Computed values

r2SCAN meta-GGA predicts that RbNbSe3 [Cmc21] has a formation energy of -1.14 eV/atom.
HSE06+D3(BJ) predicts that Y3Ge2 [R-3m, #166] has a formation energy of -0.60 eV/atom.
SevenNet-0 (machine-learned potential) predicts that WNi3Cd2 [P4/mmm] has a formation energy of 0.01 eV/atom.
r2SCAN meta-GGA gives HgTlInSnI4 [Cm, #8] a formation energy of -0.63 eV/atom.
SevenNet-l3i5 (machine-learned potential) predicts that SiGeSe4O12 [P-1, #2] has a formation energy of -1.20 eV/atom.
DFT (PBEsol) gives defect chalcopyrite zinc gallium telluride a formation energy of -0.33 eV/atom.
r2SCAN meta-GGA predicts that Zn4S2SeTe [P3m1] has a formation energy of -0.79 eV/atom.
optB86b-vdW gives YAu4 [I4/mmm] (remark: doubtful: it includes the strain energy of another functional's geometry) a formation energy of -0.54 eV/atom.